Simulation summary

B3LYP-D4/C-PCM predicts that the first transition state in the aqueous oxidation of the Si-Sb bond of SiH2(OH)-SbH2 (a cluster model of antimony-doped silicon) by H2O2 with NH3 (3 further explicit waters, etchant at 1 mol/L, its parts already together, multistep oxidation; at this point: Si-O forms) has a Si–Sb(leaving group) distance of 2.619 angstrom, an imag. freq. (abs. value) of 108 1/cm, an incipient Si–O bond length of 2.295 angstrom and a ∠(forming bond, bond to LG) of 79 °.